Calculated properties

1. 4H-silicon carbide, nearest-neighbor F_C–V_C pair, 4H polytype, charge +2, C1 symmetry: DFT (r2SCAN) mean distance from F to 2 Si neighbours (for the defect's F, 96-site cell, one k-point) 1.908 Å, net spin moment 1 μB